Relaxed structures from a DFT study of these cases:
- the etch step (*Ge)(*GeH)GeBr2 + Br2(g) → (*GeH)GeBr3 + *GeBr (Br2 breaking the Ge-Ge back bond; once the site has reacted with 1 HBr) on Ge(110), with one H on each top Ge atom
- the etch step Br2(g) → Br (on a further H) + Br (on the site's own Ge and its neighbour Ge), with the surface's Ge-Ge (the named bond) and Ge-Ge and Ge-H parted, which frees HBr (the first reaction of Br2 near the Ge-Ge back bond of (*Ge)(*GeH)GeBr2; once the site has reacted with 1 HBr) on Ge(110), with one H on each top Ge atom

They can include metastable forms and reference structures, such as a clean host or a free molecule. Learned potentials proposed many of the starting structures, and made any amorphous part.

A slab (Br4Ge60H24), relaxed in r2SCAN+rVV10 with the first 24 atoms held:
88
Lattice="11.9997 0 0 0 11.3135 0 0 0 27.5" pbc="T T F"
H 2 0.518 6
H 6 0.518 6
H 10 0.518 6
H 0 3.724 6
H 4 3.724 6
H 8 3.724 6
H 2 6.175 6
H 6 6.175 6
H 10 6.175 6
H 0 9.381 6
H 4 9.381 6
H 8 9.381 6
Ge 2 1.414 7.253
Ge 6 1.414 7.253
Ge 10 1.414 7.253
Ge 0 2.828 7.253
Ge 4 2.828 7.253
Ge 8 2.828 7.253
Ge 2 7.071 7.253
Ge 6 7.071 7.253
Ge 10 7.071 7.253
Ge 0 8.485 7.253
Ge 4 8.485 7.253
Ge 8 8.485 7.253
Ge 2.013 0.006 9.225
Ge 7.985 4.234 9.225
Ge 11.994 4.243 9.221
Ge 2.003 5.645 9.227
Ge 5.995 5.659 9.236
Ge 9.989 5.657 9.231
Ge 0.019 9.915 9.218
Ge 4.008 9.911 9.228
Ge 7.986 9.907 9.234
Ge 9.998 11.297 9.22
Ge 6.002 0.019 9.289
Ge 4.008 4.227 9.253
Ge 2 1.396 11.228
Ge 9.99 1.387 11.207
Ge 8.004 2.815 11.212
Ge 11.987 2.797 11.181
Ge 2.013 7.065 11.208
Ge 5.984 7.078 11.223
Ge 10.011 7.154 11.163
Ge 0.027 8.513 11.205
Ge 3.993 8.496 11.208
Ge 7.974 8.517 11.237
Ge 4.003 2.804 11.262
Ge 5.995 1.39 11.376
Ge 11.989 4.276 13.096
Ge 8.101 4.376 13.063
Ge 10.067 5.769 13.125
Ge 2.017 5.6 13.162
Ge 6.034 5.657 13.204
Ge 11.983 9.887 13.227
Ge 1.976 11.306 13.229
Ge 9.982 11.309 13.218
Ge 4.049 4.203 13.261
Ge 3.933 9.818 13.262
Ge 7.999 9.863 13.298
Ge 5.943 11.206 13.426
H 6.828 2.315 14.793
Ge 8.183 3.049 15.045
Ge 10.027 1.492 15.135
Ge 11.962 2.926 15.077
Ge 1.94 6.958 15.145
Ge 1.874 1.472 15.159
Ge 6.01 7.026 15.208
Ge 10.02 7.057 15.185
Ge 3.942 8.285 15.155
Ge 0.013 8.438 15.188
Ge 3.884 2.847 15.327
Ge 8.013 8.411 15.254
Ge 5.54 1.047 15.729
H 11.969 3.811 16.335
H 8.009 3.901 16.302
H 1.633 0.612 16.401
H 10.068 0.674 16.428
H 1.901 6.054 16.389
H 5.995 6.088 16.425
H 10.059 6.078 16.371
H 3.832 9.11 16.422
H 0.069 9.321 16.447
H 8.047 9.327 16.482
H 3.795 3.771 16.553
Br 7.246 1.052 17.371
Br 4.112 11.298 17.482
Br 5.815 9.125 18.515
Br 7.253 7.372 19.164

A slab (Br4Ge60H24), relaxed in r2SCAN+rVV10 with the first 24 atoms held:
88
Lattice="11.9997 0 0 0 11.3135 0 0 0 27.5" pbc="T T F"
H 2 0.518 6
H 6 0.518 6
H 10 0.518 6
H 0 3.724 6
H 4 3.724 6
H 8 3.724 6
H 2 6.175 6
H 6 6.175 6
H 10 6.175 6
H 0 9.381 6
H 4 9.381 6
H 8 9.381 6
Ge 2 1.414 7.253
Ge 6 1.414 7.253
Ge 10 1.414 7.253
Ge 0 2.828 7.253
Ge 4 2.828 7.253
Ge 8 2.828 7.253
Ge 2 7.071 7.253
Ge 6 7.071 7.253
Ge 10 7.071 7.253
Ge 0 8.485 7.253
Ge 4 8.485 7.253
Ge 8 8.485 7.253
Ge 2.004 0.012 9.235
Ge 6 -0.001 9.234
Ge 10.001 0.008 9.237
Ge 8 4.242 9.245
Ge 11.997 4.231 9.231
Ge 1.985 5.645 9.229
Ge 5.998 5.645 9.222
Ge 10.009 5.647 9.225
Ge 0.006 9.911 9.229
Ge 3.993 9.9 9.228
Ge 8.006 9.901 9.227
Ge 3.997 4.241 9.254
Ge 1.999 1.436 11.223
Ge 6.006 1.444 11.217
Ge 10 1.435 11.224
Ge 0 2.851 11.244
Ge 1.961 7.039 11.228
Ge 5.993 7.06 11.199
Ge 10.036 7.062 11.206
Ge 3.962 8.428 11.173
Ge 8.021 8.437 11.177
Ge 11.998 8.518 11.229
Ge 4.001 2.842 11.28
Ge 8.01 2.854 11.266
Ge 5.978 11.108 13.008
Ge 2.017 0.018 13.196
Ge 9.943 0.04 13.216
Ge 8.022 4.298 13.25
Ge 6.032 5.708 13.227
Ge 10.033 5.692 13.22
Ge 3.934 9.816 13.151
Ge 8.037 9.832 13.155
Ge 11.978 9.97 13.209
Ge 0 4.218 13.275
Ge 4.051 4.282 13.284
Ge 1.997 5.66 13.262
Br 5.908 0.754 15.158
Ge 1.948 1.368 15.216
Ge 9.874 1.425 15.226
Ge 11.929 2.714 15.215
Ge 6.014 7.138 15.189
Ge 1.979 7.152 15.202
Ge 10.03 7.151 15.181
Ge 4.001 8.495 15.188
Ge 8.014 8.505 15.185
Ge 0.003 8.557 15.172
Ge 3.503 3.217 15.449
Ge 8.313 3.268 15.432
H 2.541 4.312 15.98
H 7.027 3.082 16.226
H 9.142 4.312 16.196
H 2.005 0.443 16.437
H 6.027 6.212 16.412
H 3.999 9.449 16.392
H 11.998 9.448 16.427
H 8.022 9.452 16.394
H 9.863 0.505 16.457
H 11.963 3.614 16.462
H 1.922 6.326 16.496
H 10.078 6.298 16.458
Ge 4.371 3.009 17.763
Br 5.642 1.232 18.533
Br 5.339 4.884 18.725
Br 2.324 2.777 18.858

A slab (Br4Ge60H24), relaxed in r2SCAN+rVV10 with the first 24 atoms held:
88
Lattice="11.9997 0 0 0 11.3135 0 0 0 27.5" pbc="T T F"
H 2 0.518 6
H 6 0.518 6
H 10 0.518 6
H 0 3.724 6
H 4 3.724 6
H 8 3.724 6
H 2 6.175 6
H 6 6.175 6
H 10 6.175 6
H 0 9.381 6
H 4 9.381 6
H 8 9.381 6
Ge 2 1.414 7.253
Ge 6 1.414 7.253
Ge 10 1.414 7.253
Ge 0 2.828 7.253
Ge 4 2.828 7.253
Ge 8 2.828 7.253
Ge 2 7.071 7.253
Ge 6 7.071 7.253
Ge 10 7.071 7.253
Ge 0 8.485 7.253
Ge 4 8.485 7.253
Ge 8 8.485 7.253
Ge 2.013 0.006 9.225
Ge 7.985 4.234 9.226
Ge 11.994 4.243 9.221
Ge 2.004 5.645 9.227
Ge 5.995 5.659 9.236
Ge 9.989 5.657 9.231
Ge 0.019 9.915 9.218
Ge 4.008 9.911 9.228
Ge 7.986 9.907 9.234
Ge 9.998 11.297 9.22
Ge 6.002 0.02 9.289
Ge 4.008 4.227 9.253
Ge 2 1.396 11.229
Ge 9.99 1.386 11.207
Ge 8.004 2.814 11.212
Ge 11.987 2.796 11.182
Ge 2.014 7.065 11.208
Ge 5.984 7.079 11.224
Ge 10.011 7.155 11.163
Ge 0.027 8.514 11.205
Ge 3.994 8.498 11.21
Ge 7.974 8.517 11.237
Ge 4.003 2.804 11.263
Ge 5.996 1.39 11.377
Ge 11.988 4.277 13.096
Ge 8.1 4.374 13.063
Ge 10.066 5.769 13.126
Ge 2.016 5.599 13.161
Ge 6.034 5.656 13.203
Ge 11.984 9.888 13.228
Ge 1.977 11.307 13.231
Ge 9.982 11.309 13.218
Ge 4.049 4.204 13.261
Ge 3.934 9.82 13.265
Ge 7.999 9.863 13.299
Ge 5.945 11.208 13.428
H 6.826 2.322 14.804
Ge 8.185 3.051 15.048
Ge 10.027 1.491 15.134
Ge 11.961 2.927 15.077
Ge 1.939 6.958 15.143
Ge 1.874 1.474 15.162
Ge 6.01 7.024 15.207
Ge 10.019 7.058 15.185
Ge 3.942 8.284 15.157
Ge 0.013 8.438 15.188
Ge 3.885 2.848 15.327
Ge 8.011 8.411 15.255
Ge 5.544 1.049 15.729
H 11.967 3.813 16.334
H 8.02 3.906 16.305
H 1.633 0.615 16.404
H 10.069 0.673 16.427
H 1.899 6.054 16.387
H 5.995 6.086 16.422
H 10.057 6.079 16.371
H 3.832 9.103 16.427
H 0.07 9.32 16.446
H 8.044 9.327 16.483
H 3.799 3.772 16.553
Br 7.246 1.056 17.375
Br 4.114 11.296 17.479
Br 5.813 9.129 18.519
Br 7.25 7.379 19.175

A slab (Br4Ge60H24), relaxed in r2SCAN+rVV10 with the first 24 atoms held:
88
Lattice="11.9997 0 0 0 11.3135 0 0 0 27.5" pbc="T T F"
H 2 0.518 6
H 6 0.518 6
H 10 0.518 6
H 0 3.724 6
H 4 3.724 6
H 8 3.724 6
H 2 6.175 6
H 6 6.175 6
H 10 6.175 6
H 0 9.381 6
H 4 9.381 6
H 8 9.381 6
Ge 2 1.414 7.253
Ge 6 1.414 7.253
Ge 10 1.414 7.253
Ge 0 2.828 7.253
Ge 4 2.828 7.253
Ge 8 2.828 7.253
Ge 2 7.071 7.253
Ge 6 7.071 7.253
Ge 10 7.071 7.253
Ge 0 8.485 7.253
Ge 4 8.485 7.253
Ge 8 8.485 7.253
Ge 2.014 0.003 9.222
Ge 7.985 4.23 9.231
Ge 11.995 4.244 9.22
Ge 2.002 5.646 9.227
Ge 5.996 5.658 9.232
Ge 9.987 5.656 9.23
Ge 0.018 9.915 9.217
Ge 4.01 9.908 9.234
Ge 7.985 9.91 9.233
Ge 9.999 11.298 9.22
Ge 6.001 0.021 9.29
Ge 4.007 4.229 9.251
Ge 2.001 1.39 11.225
Ge 9.997 1.387 11.207
Ge 8.008 2.808 11.22
Ge 11.993 2.8 11.181
Ge 2.011 7.07 11.205
Ge 5.986 7.079 11.216
Ge 10.002 7.155 11.159
Ge 0.02 8.511 11.202
Ge 3.992 8.495 11.22
Ge 7.972 8.524 11.239
Ge 4.001 2.801 11.256
Ge 5.994 1.389 11.379
Ge 11.993 4.294 13.086
Ge 8.111 4.354 13.083
Ge 10.063 5.77 13.119
Ge 9.986 0.004 13.221
Ge 4.04 4.216 13.248
Ge 2.017 5.622 13.167
Ge 6.046 5.632 13.174
Ge 11.977 9.881 13.225
Ge 1.972 11.291 13.221
Ge 3.937 9.808 13.286
Ge 7.996 9.885 13.294
Ge 5.932 11.215 13.433
H 6.806 2.33 14.847
Ge 1.825 1.461 15.143
Ge 10.02 1.501 15.137
Ge 11.944 2.946 15.059
Ge 8.165 3.042 15.082
Ge 1.961 6.967 15.167
Ge 6.048 7 15.158
Ge 10.033 7.06 15.176
Ge 3.988 8.265 15.184
Ge 0.026 8.439 15.192
Ge 8.021 8.41 15.225
Ge 3.862 2.804 15.277
Ge 5.489 0.99 15.749
H 11.971 3.822 16.323
H 1.547 0.611 16.38
H 10.11 0.681 16.427
H 8.028 3.885 16.35
H 1.904 6.044 16.397
H 6.075 6.086 16.389
H 10.055 6.082 16.363
H 0.062 9.329 16.446
H 3.673 3.746 16.527
H 3.985 9.039 16.492
H 8.006 9.276 16.492
Br 7.266 0.862 17.31
Br 4.051 0.003 17.409
Br 5.141 4.033 18.054
Br 6.757 4.589 19.664

A slab (Br4Ge60H24), relaxed in r2SCAN+rVV10 with the first 24 atoms held:
88
Lattice="11.9997 0 0 0 11.3135 0 0 0 27.5" pbc="T T F"
H 2 0.518 6
H 6 0.518 6
H 10 0.518 6
H 0 3.724 6
H 4 3.724 6
H 8 3.724 6
H 2 6.175 6
H 6 6.175 6
H 10 6.175 6
H 0 9.381 6
H 4 9.381 6
H 8 9.381 6
Ge 2 1.414 7.253
Ge 6 1.414 7.253
Ge 10 1.414 7.253
Ge 0 2.828 7.253
Ge 4 2.828 7.253
Ge 8 2.828 7.253
Ge 2 7.071 7.253
Ge 6 7.071 7.253
Ge 10 7.071 7.253
Ge 0 8.485 7.253
Ge 4 8.485 7.253
Ge 8 8.485 7.253
Ge 2.013 0.003 9.222
Ge 4.007 4.23 9.25
Ge 7.985 4.23 9.23
Ge 11.994 4.243 9.221
Ge 2.002 5.646 9.227
Ge 5.997 5.659 9.232
Ge 9.987 5.656 9.23
Ge 0.018 9.915 9.217
Ge 4.01 9.908 9.234
Ge 7.986 9.91 9.234
Ge 10 11.297 9.22
Ge 6.001 0.021 9.29
Ge 2 1.389 11.227
Ge 9.995 1.385 11.208
Ge 8.008 2.807 11.218
Ge 11.992 2.799 11.182
Ge 2.011 7.071 11.205
Ge 5.987 7.081 11.216
Ge 10.003 7.157 11.159
Ge 0.021 8.513 11.203
Ge 3.992 8.496 11.221
Ge 7.972 8.525 11.24
Ge 4.001 2.798 11.252
Ge 5.994 1.387 11.38
Ge 11.992 4.294 13.086
Ge 8.113 4.355 13.078
Ge 10.063 5.772 13.118
Ge 9.984 0.003 13.225
Ge 4.041 4.216 13.238
Ge 2.017 5.62 13.166
Ge 6.047 5.631 13.172
Ge 11.978 9.884 13.227
Ge 1.974 11.293 13.226
Ge 3.937 9.807 13.289
Ge 7.995 9.881 13.3
Ge 5.932 11.214 13.437
H 6.815 2.316 14.822
Ge 1.832 1.47 15.146
Ge 10.023 1.503 15.138
Ge 11.946 2.949 15.061
Ge 8.163 3.039 15.073
Ge 1.957 6.964 15.165
Ge 6.041 6.988 15.163
Ge 10.031 7.06 15.178
Ge 3.985 8.26 15.185
Ge 0.024 8.44 15.192
Ge 8.014 8.402 15.231
Ge 3.873 2.808 15.268
Ge 5.488 0.99 15.753
H 11.97 3.826 16.324
H 8.007 3.88 16.34
H 1.558 0.624 16.386
H 10.105 0.685 16.429
H 1.899 6.041 16.394
H 6.059 6.065 16.39
H 10.061 6.078 16.361
H 0.065 9.328 16.447
H 3.7 3.773 16.505
H 3.982 9.034 16.493
H 7.997 9.27 16.497
Br 7.258 0.891 17.32
Br 4.054 11.308 17.406
Br 4.956 4.018 18.17
Br 6.289 4.513 20.042

A slab (Br4Ge60H24), relaxed in r2SCAN+rVV10 with the first 24 atoms held:
88
Lattice="11.9997 0 0 0 11.3135 0 0 0 27.5" pbc="T T F"
H 2 0.518 6
H 6 0.518 6
H 10 0.518 6
H 0 3.724 6
H 4 3.724 6
H 8 3.724 6
H 2 6.175 6
H 6 6.175 6
H 10 6.175 6
H 0 9.381 6
H 4 9.381 6
H 8 9.381 6
Ge 2 1.414 7.253
Ge 6 1.414 7.253
Ge 10 1.414 7.253
Ge 0 2.828 7.253
Ge 4 2.828 7.253
Ge 8 2.828 7.253
Ge 2 7.071 7.253
Ge 6 7.071 7.253
Ge 10 7.071 7.253
Ge 0 8.485 7.253
Ge 4 8.485 7.253
Ge 8 8.485 7.253
Ge 2.004 0.012 9.235
Ge 6.001 -0.001 9.233
Ge 10.001 0.008 9.237
Ge 8 4.242 9.245
Ge 11.997 4.231 9.231
Ge 1.985 5.644 9.229
Ge 5.998 5.645 9.222
Ge 10.009 5.647 9.225
Ge 0.006 9.911 9.229
Ge 3.993 9.9 9.228
Ge 8.006 9.901 9.227
Ge 3.997 4.242 9.254
Ge 1.999 1.436 11.224
Ge 6.007 1.444 11.215
Ge 9.999 1.435 11.225
Ge -0.001 2.851 11.245
Ge 1.961 7.039 11.228
Ge 5.993 7.061 11.2
Ge 10.036 7.062 11.206
Ge 3.962 8.428 11.173
Ge 8.021 8.437 11.177
Ge 11.998 8.518 11.23
Ge 4.001 2.841 11.279
Ge 8.01 2.854 11.266
Ge 5.979 11.108 13.005
Ge 2.017 0.019 13.198
Ge 9.943 0.039 13.216
Ge 6.032 5.709 13.228
Ge 10.032 5.691 13.221
Ge 3.935 9.817 13.15
Ge 8.037 9.831 13.156
Ge 11.978 9.971 13.209
Ge 0.001 4.219 13.275
Ge 4.052 4.282 13.282
Ge 8.021 4.297 13.252
Ge 1.998 5.66 13.261
Br 5.909 0.758 15.153
Ge 1.949 1.37 15.217
Ge 9.876 1.424 15.225
Ge 11.929 2.715 15.215
Ge 6.012 7.138 15.191
Ge 1.979 7.153 15.201
Ge 10.029 7.151 15.182
Ge 4 8.498 15.187
Ge 8.013 8.505 15.185
Ge 0.002 8.557 15.172
Ge 3.504 3.22 15.449
Ge 8.314 3.265 15.434
H 2.544 4.316 15.977
H 7.031 3.076 16.23
H 9.143 4.311 16.198
H 2.007 0.449 16.443
H 6.022 6.214 16.414
H 11.998 9.448 16.427
H 3.998 9.451 16.391
H 8.021 9.453 16.394
H 9.867 0.505 16.457
H 11.962 3.616 16.461
H 1.923 6.327 16.496
H 10.078 6.298 16.458
Ge 4.373 3 17.762
Br 5.563 1.165 18.524
Br 5.433 4.825 18.721
Br 2.321 2.857 18.863

A slab (Br4Ge60H24), relaxed in r2SCAN+rVV10 with the first 24 atoms held:
88
Lattice="11.9997 0 0 0 11.3135 0 0 0 27.5" pbc="T T F"
H 2 0.518 6
H 6 0.518 6
H 10 0.518 6
H 0 3.724 6
H 4 3.724 6
H 8 3.724 6
H 2 6.175 6
H 6 6.175 6
H 10 6.175 6
H 0 9.381 6
H 4 9.381 6
H 8 9.381 6
Ge 2 1.414 7.253
Ge 6 1.414 7.253
Ge 10 1.414 7.253
Ge 0 2.828 7.253
Ge 4 2.828 7.253
Ge 8 2.828 7.253
Ge 2 7.071 7.253
Ge 6 7.071 7.253
Ge 10 7.071 7.253
Ge 0 8.485 7.253
Ge 4 8.485 7.253
Ge 8 8.485 7.253
Ge 2.005 0.012 9.233
Ge 6.001 0 9.238
Ge 10.001 0.008 9.237
Ge 8 4.242 9.243
Ge 11.998 4.231 9.231
Ge 1.986 5.645 9.229
Ge 5.998 5.645 9.222
Ge 10.009 5.647 9.224
Ge 0.006 9.913 9.227
Ge 3.994 9.9 9.229
Ge 8.005 9.902 9.228
Ge 3.997 4.242 9.255
Ge 2.001 1.435 11.22
Ge 6.006 1.444 11.225
Ge 10.001 1.435 11.224
Ge 0.001 2.849 11.245
Ge 1.961 7.041 11.228
Ge 5.993 7.06 11.198
Ge 10.037 7.065 11.204
Ge 3.964 8.429 11.175
Ge 8.02 8.439 11.178
Ge 11.998 8.52 11.227
Ge 4.001 2.842 11.282
Ge 8.011 2.853 11.262
Ge 5.977 11.112 13.023
Ge 2.018 0.014 13.189
Ge 9.944 0.04 13.216
Ge 8.027 4.302 13.239
Ge 6.034 5.707 13.226
Ge 10.036 5.694 13.217
Ge 3.937 9.813 13.157
Ge 8.038 9.835 13.156
Ge 11.978 9.97 13.207
Ge 0.002 4.216 13.277
Ge 4.048 4.286 13.285
Ge 1.996 5.662 13.261
Br 5.907 0.749 15.182
Ge 1.945 1.356 15.209
Ge 9.869 1.425 15.224
Ge 11.929 2.708 15.215
Ge 1.98 7.149 15.205
Ge 6.023 7.136 15.187
Ge 10.034 7.15 15.18
Ge 4.004 8.488 15.194
Ge 8.02 8.506 15.183
Ge 0.006 8.557 15.17
Ge 3.493 3.21 15.446
Ge 8.315 3.275 15.42
H 2.516 4.295 15.973
H 7.025 3.107 16.207
H 9.153 4.315 16.181
H 1.999 0.42 16.421
H 6.048 6.208 16.408
H 4.001 9.439 16.4
H 11.998 9.448 16.424
H 8.027 9.451 16.394
H 9.853 0.51 16.459
H 11.967 3.603 16.466
H 1.917 6.32 16.497
H 10.082 6.298 16.456
Ge 4.351 3.061 17.766
Br 5.866 1.5 18.562
Br 5.001 5.077 18.712
Br 2.352 2.549 18.854
